Simulation summary

With r²SCAN, we obtain for Li2Zn3Mo4N8 [P-3m1, No. 164] a computed bandgap energy of 0.80 eV. With HSE06+D3, we obtain for GaHF2 [I4mm] a computed bandgap energy of 6.09 eV. With r²SCAN, we obtain for Li2RhSi [F-43m] a computed bandgap energy of 0.00 eV. Calculations on NaTiNSe [Pmmn, No. 59] with HSE06 yield a computed bandgap energy of 0.55 eV. With HSE06, we obtain for SbAsI4Br2 [P1, No. 1] a computed bandgap energy of 2.83 eV. Calculations on Sc2Ti2O7 [C2/m] with HSE06 yield a computed bandgap energy of 3.61 eV. With HSE06, we obtain for Cr2NbN3 [P-6m2, No. 187] a computed bandgap energy of 0.39 eV. Calculations on Ca5(BO3)3F [Cm] with r²SCAN yield a computed bandgap energy of 4.91 eV. Calculations on SnBrF [Pnma, No. 62] with HSE06 yield a computed bandgap energy of 3.76 eV. Calculations on GeNCl [Pca21, No. 29] with rev-vdW-DF2 yield a computed bandgap energy of 3.01 eV. With r²SCAN, we obtain for Y5S4 [R-3m, No. 166] a computed bandgap energy of 0.00 eV. With HSE06+D3, we obtain for C3N3Cl3 [C2/c] a computed bandgap energy of 5.29 eV. Calculations on Rb4(TeO3)Te [P3m1, No. 156] with r²SCAN yield a computed bandgap energy of 3.03 eV. Calculations on SrCaGa6 [I-4m2, No. 119] with r2SCAN+rVV10 yield a computed bandgap energy of 0.00 eV. With PBEsol, we obtain for RhIrGa2 [Fm-3m, No. 225] a computed bandgap energy of 0.00 eV. With HSE06, we obtain for NaNbI2Cl6 [P-1, No. 2] a computed bandgap energy of 1.72 eV. Calculations on PtGeS [Pmn21, No. 31] with HSE06 yield a computed bandgap energy of 0.53 eV. Calculations on ZnNbVO6 [Cm, No. 8] with HSE06 yield a computed bandgap energy of 3.82 eV. Calculations on CsTaO3 [Pm-3m] with HSE06 yield a computed bandgap energy of 3.11 eV. Calculations on Tl2Sr2U3O12 [R-3m, No. 166] with HSE06 yield a computed bandgap energy of 3.29 eV. With HSE06, we obtain for NaCaBiSeS2 [Imm2, No. 44] a computed bandgap energy of 1.50 eV. Calculations on Ba(N3)Cl [P21/m, No. 11] with HSE06 yield a computed bandgap energy of 5.36 eV. With r2SCAN+rVV10, we obtain for LuYBr3Cl3 [R3, No. 146] a computed bandgap energy of 4.65 eV. With HSE06, we obtain for K3Be2F7 [C2, No. 5] a computed bandgap energy of 9.39 eV. With r²SCAN, we obtain for CsCd4As2I3 [P-4m2, No. 115] a computed bandgap energy of 1.29 eV. With HSE06, we obtain for Ca5AsCl7 [R-3m, No. 166] a computed bandgap energy of 3.49 eV. With HSE06, we obtain for NaNbN2 [Fd-3m, No. 227] a computed bandgap energy of 0.61 eV. With HSE06, we obtain for cotunnite-type CaCl2 [Pnma] a computed bandgap energy of 6.69 eV. In experiments on CaCl2 (Pnnm), the band gap is 10.5 eV (single crystal, XPS and quantum yield). With DD-r2SCANH with spin-orbit coupling, we obtain for SnGeCl4 [Amm2, No. 38] a computed bandgap energy of 2.18 eV. With HSE06, we obtain for Hg2Sb4O5Br4 [C2, No. 5] a computed bandgap energy of 3.15 eV. Calculations on K3TaSe4 [I-43m, No. 217] with HSE06 yield a computed bandgap energy of 2.82 eV. With r²SCAN, we obtain for Ta2SbS4 [R3m, No. 160] a computed bandgap energy of 0.00 eV.